r²SCAN gives the neutral platinum self-interstitial in HfTiPtS6 (P3m1) (36-atom simulation cell, with respect to the elemental phases) (remark: doubtful: it includes the strain energy of another functional's geometry) a defect formation energy of 0.65 eV. HSE06 gives the neutral germanium vacancy (site 1 of 11) in ordered Sn0.25Ge0.6875Si0.0625 (P3m1) (48-atom simulation cell, with respect to the elemental phases) (remark: doubtful: it includes the strain energy of another functional's geometry) a defect formation energy of 3.05 eV. LDA predicts that a neutral Ni-on-Ge antisite (site 2 of 3) in Ca2Ni3GaGe4 (P-4m2) (30-atom cell, from the pure elements) (remark: doubtful: it includes the strain energy of another functional's geometry) has a defect formation energy of 0.85 eV. r²SCAN gives a neutral rubidium-on-francium antisite in Fr2RbBiF6 (Fm-3m) (40-atom simulation cell, with respect to the elemental phases) (remark: doubtful: the cell's symmetry or starting geometry may have kept it from a lower structure) a defect formation energy of 0.23 eV.